First-principles data

ωB97M-V/SMD//B3LYP-D4 with no outer waters predicts that the aqueous species Ni(NH2OH)(H2O)5²⁺ (octahedral, triplet, ligand bound by 1 amine N, protonated at O on N; ligand, in any protonation state: hydroxylamine) has a Wiberg bond index (WBI) for Ni–N(amine) of 0.23, a lowest Wiberg index between nickel and an aqua ligand of 0.16 and a largest Ni–water Wiberg bond order of 0.17.